First-principles data

PBE0-D3(BJ)//ωB97X-D3(BJ) gives the gas-phase dissociation IrCp(NCMe) → Ir(NCMe) + Cp (NCMe: acetonitrile) (remark: not checked against measurements) an energy required to break the bond at T = 0 K of 4.74 eV.
B2GP-PLYP-D3(BJ)//ωB97X-D3(BJ) gives the gas-phase dissociation PdMe2(PMe3) → PdMe2 + PMe3 (remark: not checked against measurements) an energy required to break the bond at T = 0 K of 1.42 eV.